Simulation summary

| Compound | Symmetry | Case | Functional | Gap of the paramagnet by DMFT [eV] | Paramagnet's largest lasting local moment along one axis by DMFT [μB] | Largest instantaneous local moment along one axis by DMFT [μB] |
|---|---|---|---|---|---|---|
| alpha-MnSO4 | - | double counting: following, kelvin: 600 | PBEsol+DMFT at 600 K, paramagnetic | 5.9 | 4.9 | 4.88 |
| Mn3O5 | P2/c, monoclinic | double counting: following, kelvin: 600 | PBEsol+DMFT at 600 K, paramagnetic | 0.7 | 3.9 | 3.98 |